Compound & System & Method & Remark & Result \\
\hline
reaction Rh(acac)(cod)* → Rh(acac)* + cod* on Rh(111) precovered with 5.1 H per nm² & 1.57 nm² cell, acac: acetylacetonate, cod: 1,5-cyclooctadiene & harmonic transition-state theory on RPBE//rev-vdW-DF2 & only an estimate, as no saddle converged; may be too fast, as any rise to the separated fragments isn't counted; the reactant is unbound in this method, so this means little & decadic logarithm of the forward rate coefficient in s⁻¹ at 200 °C -1.3; decadic logarithm of the forward rate coefficient in s⁻¹ at 300 °C 1.7; decadic logarithm of the forward rate coefficient in s⁻¹ at 400 °C 3.8 \\
step in which adsorbed cyclo[CH(SiH$_{3}$)CHCHCHCH] gives up H to the mixed Ni/Si-terminated NiSi(010) surface (axes b < a < c), leaving cyclo[CH(SiH$_{2}$)CHCHCHCH]* & - & harmonic transition-state theory on rev-vdW-DF2 & this method missed its lab check on barriers & decadic logarithm of the forward rate coefficient in s⁻¹ at 200 °C 12.5; decadic logarithm of the forward rate coefficient in s⁻¹ at 300 °C 12.6; decadic logarithm of the forward rate coefficient in s⁻¹ at 400 °C 12.7; log10 of the backward rate constant in site⁻¹ s⁻¹ at 300 °C and unit coverages 8.8; log10 of the reactive sticking coefficient at 300 °C 0.0 \\
Al(C$_{2}$H$_{5}$)$_{2}$* + CuI* → Al(C$_{2}$H$_{5}$)$_{2}$I* + Cu* on Al/Cu-terminated θ-CuAl$_{2}$(101) & - & harmonic transition-state theory on optB88-vdW//rev-vdW-DF2 & the same calculation in rev-vdW-DF2 missed its lab check on barriers & log10 k$_{fwd}$ (s⁻¹ per site, unit coverages) at 200 °C 11.0; log10 k$_{fwd}$ (s⁻¹ per site, unit coverages) at 300 °C 11.1; log10 k$_{fwd}$ (s⁻¹ per site, unit coverages) at 400 °C 11.2 \\
reaction MoO2(acac)2* → MoO2(acac)* + acac* on Mo(110) precovered with 4.6 O per nm² & 1.75 nm² cell, acac: acetylacetonate & harmonic transition-state theory on optB88-vdW//rev-vdW-DF2 & the same calculation in rev-vdW-DF2 missed its lab check on clean surfaces' barriers; DFT didn't follow the whole path; may be too fast, as any rise to the separated fragments isn't counted; further bonds break past the saddle & decadic logarithm of the forward rate coefficient in s⁻¹ at 200 °C 2.8; decadic logarithm of the forward rate coefficient in s⁻¹ at 300 °C 4.6; decadic logarithm of the forward rate coefficient in s⁻¹ at 400 °C 5.9; log10 of the reactive sticking coefficient at 300 °C, neglecting site blocking by the layer 0.0 \\
surface reaction SiClN(CH$_{3}$)$_{2}$_ads → N(CH$_{3}$)$_{2}$_ads + SiCl_ads at the Co/Si-terminated (110) surface of CoSi$_{2}$ & - & harmonic transition-state theory on RPBE//rev-vdW-DF2 & - & decadic logarithm of the forward rate coefficient in s⁻¹ at 200 °C 10.1; decadic logarithm of the forward rate coefficient in s⁻¹ at 300 °C 10.7; decadic logarithm of the forward rate coefficient in s⁻¹ at 400 °C 11.1; log10 of the backward rate constant in site⁻¹ s⁻¹ at 300 °C and unit coverages 4.0 \\
reaction Ir(EtCp)* → Ir* + (EtCp)* on Ir(211) & - & harmonic transition-state theory on rev-vdW-DF2 & this method missed its lab check on barriers; an adsorbate's ring lies on the surface, and has nearly left its metal; the saddle has no imaginary mode on a rigid slab; the barrier may be too low, as DFT didn't follow the whole path; a much lower path may exist & decadic logarithm of the forward rate coefficient in s⁻¹ at 200 °C -1.0; decadic logarithm of the forward rate coefficient in s⁻¹ at 300 °C 1.5; decadic logarithm of the forward rate coefficient in s⁻¹ at 400 °C 3.3 \\
reaction HCOOH* → HCO* + OH* on Ru(10-15) precovered with 1.2 dmpd per nm² & 1.69 nm² cell, dmpd: 2,4-dimethylpentadienyl & harmonic transition-state theory on RPBE//rev-vdW-DF2 & - & decadic logarithm of the forward rate coefficient in s⁻¹ at 200 °C 8.8; decadic logarithm of the forward rate coefficient in s⁻¹ at 300 °C 9.6; decadic logarithm of the forward rate coefficient in s⁻¹ at 400 °C 10.1; log10 of the backward rate constant in site⁻¹ s⁻¹ at 300 °C and unit coverages 1.7 \\
reaction ScHCp2* + H* → ScCp2* + H2* on Al/Sc-terminated Al3Sc(111) & - & harmonic transition-state theory on RPBE//rev-vdW-DF2 & an adsorbate's ring lies on the surface, and has nearly left its metal; only an estimate, as no saddle converged & log10 k$_{fwd}$ (s⁻¹ per site, unit coverages) at 200 °C 2.1; log10 k$_{fwd}$ (s⁻¹ per site, unit coverages) at 300 °C 4.0; log10 k$_{fwd}$ (s⁻¹ per site, unit coverages) at 400 °C 5.3 \\
CH$_{3}$CH* → CH$_{3}$* + CH* on the Al/Cu-terminated η2-CuAl(001) surface, indexed with b < c < a & - & harmonic transition-state theory on rev-vdW-DF2 & this method missed its lab check on barriers & decadic logarithm of the forward rate coefficient in s⁻¹ at 200 °C -8.3; decadic logarithm of the forward rate coefficient in s⁻¹ at 300 °C -4.5; decadic logarithm of the forward rate coefficient in s⁻¹ at 400 °C -1.9; log10 of the backward rate constant in site⁻¹ s⁻¹ at 300 °C and unit coverages -6.1 \\
cyclo[C(CHCH$_{2}$)CCHCHCH](ads) → cyclo[C(CHCH$_{2}$)CCCHCH](ads) + H(ads) over Al-terminated NiAl (100) & - & harmonic transition-state theory on rev-vdW-DF2 & this method missed its lab check on barriers & decadic logarithm of the forward rate coefficient in s⁻¹ at 200 °C 1.4; decadic logarithm of the forward rate coefficient in s⁻¹ at 300 °C 3.5; decadic logarithm of the forward rate coefficient in s⁻¹ at 400 °C 5.0; log10 of the backward rate constant in site⁻¹ s⁻¹ at 300 °C and unit coverages 1.8 \\
reaction Hf(CH3)(NH2)Cp2* → Hf(NH2)Cp2* + CH3* on Hf/N-terminated HfN(100) & - & harmonic transition-state theory on RPBE//rev-vdW-DF2 & - & decadic logarithm of the forward rate coefficient in s⁻¹ at 200 °C 7.1; decadic logarithm of the forward rate coefficient in s⁻¹ at 300 °C 8.2; decadic logarithm of the forward rate coefficient in s⁻¹ at 400 °C 8.9; log10 of the backward rate constant in site⁻¹ s⁻¹ at 300 °C and unit coverages 2.5 \\
reaction cyclo[CCCCHCHCH]* → CCHCHCHCC* on Si/Ti-terminated C54-TiSi2(131) (axes a < b < c) & - & harmonic transition-state theory on rev-vdW-DF2 & this method missed its lab check on barriers & decadic logarithm of the forward rate coefficient in s⁻¹ at 200 °C 1.1; decadic logarithm of the forward rate coefficient in s⁻¹ at 300 °C 3.2; decadic logarithm of the forward rate coefficient in s⁻¹ at 400 °C 4.6; 300 °C reverse rate constant, log10(k/s⁻¹) 2.2 \\
adsorbed RuF5 reacting with adsorbed Al to give adsorbed RuF4 plus adsorbed AlF on the Al-terminated (100) surface of RuAl precovered with 14.9 Al per nm² & cell cross-section 1.07 nm^2 & harmonic transition-state theory on optB88-vdW//rev-vdW-DF2 & the same calculation in rev-vdW-DF2 missed its lab check on clean surfaces' barriers; the surface itself rearranges; it may split as it lands; the layer is metastable; the barrier may be too low, as DFT didn't follow the whole path; may be too fast, as any rise to the separated fragments isn't counted; further bonds break past the saddle & log10 k$_{fwd}$ (s⁻¹ per site, unit coverages) at 200 °C 9.8; log10 k$_{fwd}$ (s⁻¹ per site, unit coverages) at 300 °C 10.5; log10 k$_{fwd}$ (s⁻¹ per site, unit coverages) at 400 °C 10.9 \\
SiCl$_{4}$* dissociation to SiCl$_{3}$* + Cl* on the (112) face of Si-terminated tetragonal MoSi$_{2}$ carrying 2.4 (CH$_{3}$)$_{3}$CN per nm² & surface cell area 1.65 nm² & harmonic transition-state theory on RPBE//rev-vdW-DF2 & the barrier may be too high, as the path starts above the reactants' lowest state; the surface itself rearranges; the layer rearranges into a higher form than its reference, and a lower one may exist; the barrier may be too low, as DFT didn't follow the whole path; may be too fast, as any rise to the separated fragments isn't counted; the reactant is unbound in this method, so this means little & decadic logarithm of the forward rate coefficient in s⁻¹ at 200 °C -6.3; decadic logarithm of the forward rate coefficient in s⁻¹ at 300 °C -2.8; decadic logarithm of the forward rate coefficient in s⁻¹ at 400 °C -0.4 \\